Calculated properties

Experiment gives LuVO4 (I41/amd) a band gap of 3.8 eV (single crystal). At the optB86b-vdW+U level, zircon-type LuVO4 (I41/amd) shows a theoretical widest gap near the Fermi level of 3.289 eV and a theoretical gap between filled and empty levels of 3.289 eV.
At the BEEF-vdW level, the (10-11) rhombohedral AgPt2Sc4 surface (R-3m) (3.9 Å film) shows a work function of 2.78 eV.
According to DFT-PBEsol, the neutral point defect Al_Mg (next to 1 Al, 1 Cu and 10 Mg) in hexagonal AlCuMg14 (P-6m2) (48-atom cell) has a density of states within about 0.4 eV of the Fermi level of 0.363 states/eV per atom.
According to r2SCAN+rVV10, the point defect Pd_Rh in rhombohedral Ni2FeRhO6 (R3) (1 in 4) has a net spin moment of the cell of 29 μB and a largest spin moment on one atom of 3.876 μB.
At the HISS+SOC level, a 2D sheet of monoclinic TiZrHf2Se8 (P2/m) (2 layers) shows an electron affinity of 5.09 eV.
According to DFT (r2SCAN), the (11-20) trigonal Zn2Ag2CaBa surface (P-3m1) (4.7 Å film) has a work function of 3.16 eV.
At the mBEEF level, the neutral point defect Zn_i in tetragonal ZnMg2Ba3 (P4/mmm) (24-atom cell) shows a density of states within about 0.4 eV of the Fermi level of 0.853 states/eV per atom.
According to MS0, the point defect Pb_Pt in L1₁-ordered CuPt (1 in 16) (remark: doubtful: it includes the strain energy of another functional's geometry) has a substitution energy of 1.67 eV.
At the MACE-MPA-0 (machine-learned potential) level, rhombohedral RhOsSrBaO6 (R3) shows a highest zone-centre vibration of the computed cell of 548.2 cm⁻¹ and an energy of mixing from Sr2OsRhO6 and Ba2OsRhO6 in the R-3 structure of 11.57 meV/atom.
At the hybrid DFT (HSE06) level, Sb substituting for Te in a sheet of WTe2 (1 in 24) (remark: doubtful: it includes the strain energy of another functional's geometry) shows a substitution energy of 1.45 eV.
At the hybrid DFT (HSE06) level, orthorhombic Mo4W3Ta (Immm) (remark: doubtful: it includes the strain energy of another functional's geometry) shows an energy of formation of -0.06 eV per atom.
According to DFT (r2SCAN), the neutral point defect V_I (site 1 of 3) in triclinic La6Ge3I5 (P-1) (28-atom cell, from the pure elements) has a defect formation energy of 3.89 eV.
At the HSEsol level, the (010) orthorhombic MoYN3 surface (Ama2) (14.4 Å film) shows an ionization potential of 5.38 eV.
At the DFT (r2SCAN) level, orthorhombic NiPt6Mn2 (Fmmm) (remark: not the ground state) shows an energy of formation of -0.41 eV per atom.
According to DFT (r2SCAN), the point defect P_As in tetragonal ScAsTe (P4/nmm) (1 in 8) has a lattice constant a of 3.887 Å, a lattice constant c of 8.835 Å, a mean distance from the doped site to its 8 nearest neighbours of 2.793 Å and a change in volume per atom of -0.519 %.
According to hybrid DFT (HSE06), the neutral point defect B_i in orthorhombic Cu10ZrSc (Pmmm) (24-atom cell, from the pure elements) (remark: doubtful: it includes the strain energy of another functional's geometry) has a defect formation energy of 0.52 eV.